DFT results

Crystal	Symmetry	Theory	Hole mass (harmonic mean over directions) [m_e]	Energy of mixing from GaAl3PSb3 and GaAl3PAs3 in the Amm2 structure [meV/atom]
GaAl3PSb2As	Pm	PBE+D4	0.174	21.68